First-principles data

compound; space group; case; theory; remark; ²⁷Al isotropic hyperfine coupling constant [MHz]; ²⁷Al anisotropic hyperfine constant b (A∥ = a + 2b) [MHz]
aluminium nitride; -; Mg(Al)–H(i) pair, charge +1, spin 1/2, about Cs symmetry, nucleus: Al with 4 N at 1.89 Å, 2.9 Å from the atom with the most spin; PBEsol on HSE06 geometries; "rough, as it's sensitive to the k-mesh; the isotropic part lacks core polarization"; 2.32; 0.28
alpha-aluminum(III) oxide; R-3c; Cl(O)–Cl(O) pair, charge +1, spin 1/2, about C1 symmetry, nucleus: Al with 6 O at 1.93 to 2.01 Å, 2.63 Å from the atom with the most spin; r2SCAN on HSE06 geometries; "this charge is never the stable one; the isotropic part lacks core polarization"; 232; 15.9